Computed values

HSE06 ΔSCF on r²SCAN+rVV10 geometries gives a surface Mg atom (bonded to 5 O, and to Cl of the adsorbate; 0.1 Å above the adsorbate-free surface's top heavy atom) beside intact adsorbed MoO2Cl2 on bare MgO(100) (coverage 0.71 per nm²) (remark: its lab check passed, but had no case like this; a bond of the surface opens) a Mg 2p3/2 BE shift from the substrate signal of 0.74 eV.
r²SCAN+rVV10 gives the reaction Mo(cht)(CO)3 → Mo(cht)(CO)2* + CO (Mo(cht)(CO)3 = tricarbonyl(cycloheptatriene)molybdenum) at a full inhibitor layer of (dimethylamino)trimethylsilane (bound by SiMe3(NMe2) + H* → SiC3H9* + C2H7N; 2.7 per nm²), less one molecule per cell, on amorphous Al₂O₃ surface with an OH density of 7.2 nm⁻² (1.11 nm² periodic slab model) (remark: not checked against measurements; one patch of a glass that a learned potential made; the slab has a lower form) an energy of the adsorbed products relative to the separated reactants of -0.16 eV and a reaction energy between isolated reactants and isolated products of 0.13 eV.
ωB97M-V//PBE0-D3(BJ) gives the gas-phase reaction BH2(NEtMe) → BH3 + MeN=CHMe (remark: not checked against measurements; the saddle lies below the separated products) a Δ‡H at 298 K (one step) of 206.4 kJ/mol, a single-step barrier height in Gibbs free energy at 298 K and 1 bar of 207 kJ/mol, a single-step barrier height in Gibbs free energy at 500 K and 1 bar of 207 kJ/mol and a single-step barrier height in Gibbs free energy at 700 K and 1 bar of 206 kJ/mol.
dielectric-dependent range-separated hybrid r²SCAN predicts that free-standing monolayer 1T-HfS2 (remark: such values missed their lab check) has a valence-band-maximum energy with respect to the vacuum level of -7.50 eV.
DFT-LDA gives Ba-site-substituted BaTiO₃ in the perovskite structure (1 Ca per 8 f.u.) (stress-free, space group Cm, pseudocubic axes a ≤ b ≤ c) (remark: not checked against measurements; functionals give different space groups) an a-axis length of 3.916 Å, a lattice parameter b of 3.916 Å, a cell length c of 3.967 Å, a V/f.u. of 60.83 Å^3, an average cation–anion–cation bond angle between linked octahedra of 173.9 deg and a maximum deviation of the cell angles from 90° of 0.1 deg.
ωB97M-V//ωB97X-D3(BJ) gives the unimolecular decomposition of LaH₂(NH₂)(g) to LaH(NH₂)(g) and H(g) (remark: not checked against measurements) a BDE at 0 K of 3.05 eV.
RPBE//rev-vdW-DF2 predicts that Pt(cyclo[CH2CH2CHCHCH2CHCHCH])(CH3)2 adsorbed on Si-terminated PtSi(011) (axes b < a < c) (remark: the same calculation in rev-vdW-DF2 missed its lab check) has an E_f [reference phases: Pt(s), CH₄(g), H₂(g)] of 11.05 eV.
HSE predicts that interstitial As (Asᵢ) in B20 ruthenium monosilicide (remark: an unsure finite-size correction; not converged with the cell's size; a lower state may be missing; spin-orbit coupling matters here, and is left out; a less sure level; the guest may have taken a host atom's site; this method missed its lab check) has an ε(0/+1) − Ev of 0.44 eV and an Ec − ε(0/+1) of 0.31 eV.
LAK on r²SCAN geometries predicts that an O atom (bonded to 1 In and 2 Zn at 1.89 to 2.09 Å) in non-crystalline InGaZnO₄ formed by cooling at 270 kelvin per picosecond (defect-free, melt-quenched sample 2) (remark: such values missed their lab check; a learned potential made the glass) has a ¹⁷O C_Q of 1.60 MHz.
B2GP-PLYP-D3(BJ)//ωB97X-D3(BJ) gives the unimolecular decomposition of HfHF₂(g) to HfF₂(g) and H(g) (remark: not checked against measurements; the spin-orbit correction may lower a closed shell slightly too much) a BDE at 0 K of 2.89 eV.
harmonic transition-state theory on optB88-vdW//rev-vdW-DF2 predicts that the Al(CH₃)₂ClI* fragmentation step giving Al(CH₃)ClI* + CH₃* on a θ-CuAl₂(001) slab terminated by Al (remark: the same calculation in rev-vdW-DF2 missed its lab check on barriers) has a 200 °C forward rate constant, log10(k/s⁻¹) of 9.3, a 300 °C forward rate constant, log10(k/s⁻¹) of 9.7, a 400 °C forward rate constant, log10(k/s⁻¹) of 10.0 and a log10 of the reverse rate constant in s⁻¹ at 300 °C, per site at unit coverages of 7.1.
ωB97M-V/SMD//B3LYP-D4 gives the first intermediate in the aqueous cleavage of the Si-N bond of SiH2(NH2)-NHSiH3 (a cluster model of hydrogen-rich nitride or polysilazane) by water (helped by H3PO4) (3 further explicit waters, etchant at 1 mol/L, associative path; at this point: adduct) a Wiberg bond order between the central Si and the leaving N of 0.80, an IAO net charge q(Si) of the central atom of 1.25 e, a charge of the departing N atom in the intrinsic atomic orbital basis of -1.18 e and a Si–O Wiberg index for the newly created bond of 0.44.
binary-encounter-Bethe (BEB) theory on Hartree-Fock orbitals with an ωB97M-V threshold gives gaseous CHBr2 (name: dibromomethyl radical) (remark: not checked against measurements) an electron-impact TICS at 10 eV of 0.190 Å², an electron-impact TICS at 12 eV of 0.543 Å², an electron-impact TICS at 15 eV of 1.99 Å², an electron-impact TICS at 20 eV of 4.45 Å², an electron-impact TICS at 30 eV of 7.52 Å² and an electron-impact TICS at 50 eV of 9.76 Å².
rev-vdW-DF2 predicts that the elementary step cyclo[CH₂CH₂CH₂CH₂CH₂CH]* → cyclo[CH₂CH₂CH₂CH₂CHCH]* + H* on the Ru(10-11) surface has a breaking C-H bond distance at the TS of 1.47 Å, a transition-state imaginary-mode wavenumber with immobile slab atoms, sign dropped of 714 cm^-1, a net Bader charge of the adsorbate at the transition state of -0.18 e and a ZPE difference between transition state and initial state of -0.11 eV.
RPBE//rev-vdW-DF2 predicts that IrF₂* dissociation to IrF* + F* on the IrAl(110) surface exposing both Al and Ir (remark: this method puts whole depositions too far uphill) has a ΔE of reaction with adsorbates at infinite separation of -0.63 eV.
ωB97M-V//ωB97X-D3(BJ) gives the gas-phase dissociation NtBu⁻ → (CH3)2CN⁻ + CH3 (parent molecule: tert-butylnitrene) (remark: not checked against measurements) a dissociation energy at 0 K of 0.57 eV.